compound & space group & theory & remark & total magnetic moment per atom [μ_B/atom] \\
\hline
B₆C₆LiMgNa₂ & P312, #149 & r2SCAN & - & 0.00 \\
AlN₅Sc₂Zr₂ & C2/m, #12 & r2SCAN & - & 0.00 \\
O₈Pd₃Sn & Pm, #6 & r2SCAN & - & 0.00 \\
Ba2Nb5V3O12 & Cmmm & r2SCAN & - & 0.00 \\
L21 AlNi₂Ta & - & r2SCAN+rVV10 & - & 0.00 \\
Sc4GaGe3O4 & P-42m & r2SCAN & - & 0.00 \\
O₆VY₃ & R3̄, #148 & r2SCAN+U & the magnetic order is undecided & 0.20 \\
CsI₂LuO₁₂Pr₂ & P3̄, #147 & r2SCAN0 & 4f moments left out & 0.00 \\
ordered HgGa₂Ge₀.₅Si₀.₅P₄ & P2, #3 & HSE06 & - & 0.00 \\
CuTa₅W₈ & P4/mmm, #123 & r2SCAN & - & 0.00 \\
BaLaO₆TaV & Pc, #7 & r2SCAN+U & - & 0.00 \\
GaB4N5 & I-4m2 & r2SCAN & - & 0.00 \\
GaLi₅N₄ & I4̄m2, #119 & r2SCAN & - & 0.00 \\
SrTe₃Y₂ & Immm, #71 & r2SCAN+rVV10 & - & 0.00 \\
AlBiScTe₃ & P3̄m1, #164 & r2SCAN+D4 & - & 0.00 \\
Mn₃O₆Pt & Cmmm, #65 & r2SCAN+U & - & 1.11 \\